1. ScTaGe4 (scandium tantalum germanide) [F222, orthorhombic], (110) surface, slab thickness = 6.6 Å: WC (remark: doubtful: it includes the strain energy of another functional's geometry) surface energy 1.52 J/m2
2. Co2ZrSi2 [I4/mmm], (100) surface, 3.7 Å film: DFT (PBEsol) surface energy 2.65 J/m2
3. rock-salt zirconium(III) nitride(001) slab [Fm-3m, cubic], slab thickness = 11.4 Å: DFT (PBEsol) surface energy 1.62 J/m2
4. rutile (titanium(IV) oxide), (110) surface, slab thickness = 6.5 Å: PW91 (remark: doubtful: it includes the strain energy of another functional's geometry) surface energy 0.28 J/m2 [experiment: TiO2 (rutile, P42/mnm): mean surface energy 2.2 J/m² (calorimetry)]
5. WC-type niobium(III) nitride(11-20) slab, slab thickness = 5.9 Å: DFT (PBE) (remark: doubtful: it includes the strain energy of another functional's geometry) surface energy 2.92 J/m2
6. AlInGa4As6 [Cm], (010) surface, 12.2 Å film: PET-OMAD-S (machine-learned potential) surface energy 0.61 J/m2
7. FeCoB2 (iron cobalt boride) [Pmn21, orthorhombic], (100) surface, slab thickness = 9.0 Å: DFT (PBE) (remark: doubtful: it includes the strain energy of another functional's geometry) surface energy 2.97 J/m2
8. TlSe-type thallium indium telluride(101) slab, slab thickness = 5.4 Å: DFT (PBE) (remark: doubtful: it includes the strain energy of another functional's geometry) surface energy 0.14 J/m2
9. N-phase sodium metaniobate(11-20) slab, slab thickness = 10.8 Å: DFT-LDA surface energy 1.16 J/m2
10. CoNiSi2 (cobalt nickel silicide) [Pmn21, orthorhombic], (010) surface, slab thickness = 10.3 Å: DFT-LDA surface energy 3.08 J/m2
11. matlockite-type SrFBr [P4/nmm], (100) surface, 6.3 Å film: DFT (PBEsol) surface energy 0.53 J/m2
12. cubic tantalum(IV) carbide(110) slab, slab thickness = 11.0 Å: DFT (PBEsol) surface energy 3.63 J/m2 [experiment: TaC (phase not stated): mean surface energy 1.29 J/m² (1373 K)]
13. millerite (NiS) [R3m], (11-20) surface, 14.1 Å film: DFT (PBEsol) surface energy 0.81 J/m2
14. Y2ScInN4 [Cm], (010) surface, 8.4 Å film: MACE-MPA-0 (machine-learned potential) surface energy 1.94 J/m2
15. yttrium orthoniobate(001) slab [P2/c, monoclinic], slab thickness = 5.3 Å: r2SCAN meta-GGA surface energy 0.99 J/m2
16. NaBaP (sodium barium phosphide) [P-62m, hexagonal], (10-10) surface, slab thickness = 20.4 Å: r2SCAN+D3(BJ)-ATM surface energy 0.75 J/m2
17. rutile VO2 [P42/mnm], (100) surface, 6.9 Å film: DFT (PBE) surface energy 0.54 J/m2
18. nickel tungsten oxide(001) slab [P2/c, monoclinic], slab thickness = 7.4 Å: PBE+U (remark: doubtful: it includes the strain energy of another functional's geometry) surface energy 1.24 J/m2
19. ClKO3 phase II(11-20) slab, slab thickness = 8.6 Å: MACE-MPA-0 (machine-learned potential) surface energy 0.23 J/m2
20. TiCrC2 (titanium chromium carbide) [R-3m, rhombohedral], (11-20) surface, slab thickness = 5.9 Å: DFT (PBE) (remark: doubtful: it includes the strain energy of another functional's geometry) surface energy 2.85 J/m2
21. CrAu4 [I4/m], (110) surface, 9.2 Å film: DFT (PBE) surface energy 0.99 J/m2
22. Al4As3P(010) slab [Cm, monoclinic], slab thickness = 8.0 Å: MACE-MPA-0 (machine-learned potential) surface energy 0.67 J/m2
23. hcp elemental ruthenium(0001) slab [P63/mmc, hexagonal], slab thickness = 4.3 Å: DFT (PBE) surface energy 2.54 J/m2
24. K2Na3Cl5 (potassium sodium chloride) [I4/mmm, tetragonal], (100) surface, slab thickness = 6.3 Å: PET-OMAD-S (machine-learned potential) surface energy 0.28 J/m2